Calculated properties

When the reaction O-H* + benzaldehyde → O-(benzaldehyde·H)* on SiOCH, modeled as methylated amorphous SiO2 with 2.8 Si-CH3 and 1.4 OH per nm² (1.45 nm² surface unit cell, gas-phase pressure of 10 Pa) is calculated with transition-state theory on r2SCAN+rVV10 (remark: this method missed its lab check on sticking probabilities; a lower, reacted state exists; one patch of a glass that a learned potential made; the product can fall back, so it assumes a further step that takes 1 s; the slab may have a lower form), the log10(net TOF / s⁻¹) at 150 °C, without competing reactions is -11.0, the log10(net TOF / s⁻¹) at 250 °C, without competing reactions is -10.0, the log10(net TOF / s⁻¹) at 350 °C, without competing reactions is -10.6 and the log10(net TOF / s⁻¹) at 450 °C, without competing reactions is -11.1.